[r2SCAN, against HSE06's band edges] Y3Ga5O12 garnet, Se at an interstitial site: defect's donor level, below the conduction-band bottom = 2.69 eV, defect's acceptor level, above the valence-band top = 3.93 eV, defect's deepest level, from the nearer band edge = 2.66 eV
[r2SCAN, against HSE06's band edges] tetragonal Y2Ba3O6 (I4/mmm), Fe atom occupying an Y lattice site: defect's donor level, below the conduction-band bottom = 2.39 eV, defect's acceptor level, above the valence-band top = 3.16 eV, defect's deepest level, from the nearer band edge = 1.60 eV, peak of the defect's emission = 1.05 eV, defect's classical barrier to capture = 0.21 eV
[r2SCAN, against HSE06's band edges] 6H-silicon carbide (P63mc), Cr atom occupying a Si lattice site: defect's donor level, below the conduction-band bottom = 2.39 eV, defect's acceptor level, above the valence-band top = 2.65 eV, defect's deepest level, from the nearer band edge = 0.53 eV
[a hydrogen-like model (on r2SCAN's band mass)] monoclinic SnHgCu2Se3S (Cm), Br at an interstitial site (remark: a hydrogen-like estimate): defect's donor level, below the conduction-band bottom = 0.01 eV, defect's deepest level, from the nearer band edge = 0.01 eV
[r2SCAN, against HSE06's band edges] tetragonal SnMg2GeP4 (I-4), Li atom occupying a Mg lattice site: defect's donor level, below the conduction-band bottom = 2.18 eV, defect's deepest level, from the nearer band edge = 0.09 eV, defect's acceptor level, above the valence-band top = 0.09 eV
[a hydrogen-like model (on r2SCAN's band mass)] cubic ordered In0.125Ga0.875As (F-43m), Mg at an interstitial site (remark: a hydrogen-like estimate): defect's donor level, below the conduction-band bottom = 0.00 eV, defect's deepest level, from the nearer band edge = 0.02 eV
[r2SCAN+rVV10, against HSE06's band edges] h-boron nitride (P63/mmc), Mn atom occupying a B lattice site: defect's donor level, below the conduction-band bottom = 3.33 eV, defect's acceptor level, above the valence-band top = 3.53 eV, defect's deepest level, from the nearer band edge = 2.19 eV, peak of the defect's emission = 2.83 eV, defect's classical barrier to capture = 4.06 eV
[r2SCAN, against HSE06's band edges] tetragonal HgMgSi2As4 (I-4), Cl at an interstitial site: defect's donor level, below the conduction-band bottom = 0.38 eV, defect's acceptor level, above the valence-band top = 1.10 eV, defect's deepest level, from the nearer band edge = 0.38 eV